Computed values

At the r²SCAN level, Ag<sub>2</sub>AuAsS<sub>4</sub> [I-4] shows a field gradient Vzz (Au) of -5.29 ×10²¹ V/m², a field gradient's asymmetry (Au) of 0.00, a quadrupole coupling size (Au) of 69.9 MHz and a highest NQR line (Au) of 35.0 MHz.

According to r2SCAN+rVV10, LaAuSnTe<sub>3</sub> [Cmcm] has a field gradient Vzz (Au) of 4.26 ×10²¹ V/m² and a field gradient's asymmetry (Au) of 0.66.

According to r²SCAN, Ba<sub>3</sub>PdPt [C2/m] has a field gradient Vzz (Pt) of -1.75 ×10²¹ V/m² and a field gradient's asymmetry (Pt) of 0.54.

According to r²SCAN, CaIr<sub>3</sub>Si<sub>7</sub> [R-3c] has a field gradient Vzz (Ir) of -5.27 ×10²¹ V/m² and a field gradient's asymmetry (Ir) of 0.95.

At the r2SCAN+rVV10 level, AuSe<sub>6</sub>Br<sub>2</sub> [P-1] shows a field gradient Vzz (Au) of 15.7 ×10²¹ V/m², a field gradient's asymmetry (Au) of 0.76, a quadrupole coupling size (Au) of 208 MHz and a highest NQR line (Au) of 113 MHz.

According to r²SCAN, Cu2AuSi [Pmmm] has a field gradient Vzz (Au) of 2.79 ×10²¹ V/m² and a field gradient's asymmetry (Au) of 0.82.

At the r²SCAN level, SrLaPt8B2 [P6/mmm] shows a field gradient Vzz (B) of -0.28 ×10²¹ V/m², a quadrupole coupling size (B) of 0.273 MHz and a highest NQR line (B) of 0.137 MHz.

According to r2SCAN+rVV10, Ba<sub>2</sub>PtGe [R3m] has a field gradient Vzz (Pt) of 31.7 ×10²¹ V/m² and a field gradient's asymmetry (Pt) of 0.00.

According to r²SCAN, Pt<sub>2</sub>Ge [I4/mmm] has a field gradient Vzz (Pt) of 14.9 ×10²¹ V/m² and a field gradient's asymmetry (Pt) of 0.00.

According to r²SCAN, La<sub>3</sub>Ir<sub>2</sub>Cu<sub>2</sub>Ge<sub>4</sub> [Immm] has a field gradient Vzz (Ir) of -5.58 ×10²¹ V/m², a field gradient's asymmetry (Ir) of 0.17, a quadrupole coupling size (Ir) of 110 MHz and a highest NQR line (Ir) of 55.3 MHz.

At the r²SCAN level, ZrPtZn [Pnma] shows a field gradient Vzz (Pt) of 25.1 ×10²¹ V/m² and a field gradient's asymmetry (Pt) of 0.49.

According to r²SCAN, Ti<sub>2</sub>Pt<sub>2</sub>Zn [P4/mbm] has a field gradient Vzz (Pt) of 18.8 ×10²¹ V/m² and a field gradient's asymmetry (Pt) of 0.46.

At the r²SCAN level, CoIr [R-3m] shows a field gradient Vzz (Ir) of 9.69 ×10²¹ V/m² and a field gradient's asymmetry (Ir) of 0.00.

At the r2SCAN+rVV10 level, RbNaHgI4 [P21/m] shows a field gradient Vzz (Hg) of 6.19 ×10²¹ V/m², a field gradient's asymmetry (Hg) of 0.88, a quadrupole coupling size (Hg) of 57.9 MHz and a highest NQR line (Hg) of 32.5 MHz.

At the r²SCAN level, Y<sub>2</sub>IrB<sub>6</sub> [Pbam] shows a field gradient Vzz (Ir) of -8.15 ×10²¹ V/m², a field gradient's asymmetry (Ir) of 0.15, a quadrupole coupling size (Ir) of 161 MHz and a highest NQR line (Ir) of 80.8 MHz.

According to r²SCAN, Co<sub>3</sub>Rh<sub>3</sub>Pt<sub>2</sub> [Pmmm] has a field gradient Vzz (Pt) of -1.93 ×10²¹ V/m² and a field gradient's asymmetry (Pt) of 0.45.

According to r²SCAN, HfNiAuAl [P-3m1] has a field gradient Vzz (Au) of -4.47 ×10²¹ V/m², a field gradient's asymmetry (Au) of 0.00, a quadrupole coupling size (Au) of 59.1 MHz and a highest NQR line (Au) of 29.6 MHz.

According to r²SCAN, Sr<sub>7</sub>YbIr<sub>2</sub>O<sub>12</sub> [R32] has a field gradient Vzz (Ir) of -2.19 ×10²¹ V/m², a field gradient's asymmetry (Ir) of 0.00, a quadrupole coupling size (Ir) of 43.3 MHz and a highest NQR line (Ir) of 21.7 MHz.

At the r²SCAN level, Y<sub>2</sub>ScAuC [P4/mmm] shows a field gradient Vzz (Au) of 28.3 ×10²¹ V/m², a field gradient's asymmetry (Au) of 0.00, a quadrupole coupling size (Au) of 375 MHz and a highest NQR line (Au) of 187 MHz.

At the r²SCAN level, Hf<sub>2</sub>Ir<sub>2</sub>Sn [P4/mbm] shows a field gradient Vzz (Ir) of -15.2 ×10²¹ V/m² and a field gradient's asymmetry (Ir) of 0.37.

According to r²SCAN, CsRb3Hg2Pb2 [Pm] has a field gradient Vzz (Hg) of -54.6 ×10²¹ V/m² and a field gradient's asymmetry (Hg) of 0.36.

At the r²SCAN level, BaCa3Ir [P63/mmc] shows a field gradient Vzz (Ba) of -0.51 ×10²¹ V/m², a field gradient's asymmetry (Ba) of 0.00, a quadrupole coupling size (Ba) of 2.93 MHz, a highest NQR line (Ba) of 1.46 MHz and a field gradient's asymmetry (Ca) of 0.54.

At the r²SCAN level, W<sub>2</sub>IrPt [Pmm2] shows a field gradient Vzz (Ir) of -3.29 ×10²¹ V/m², a field gradient's asymmetry (Ir) of 0.03, a quadrupole coupling size (Ir) of 64.9 MHz, a highest NQR line (Ir) of 32.4 MHz, a field gradient Vzz (Pt) of 18.6 ×10²¹ V/m² and a field gradient's asymmetry (Pt) of 0.16.

According to r²SCAN, La4AuAl3 [P4/mmm] has a field gradient Vzz (Au) of -4.19 ×10²¹ V/m², a field gradient's asymmetry (Au) of 0.00, a quadrupole coupling size (Au) of 55.4 MHz and a highest NQR line (Au) of 27.7 MHz.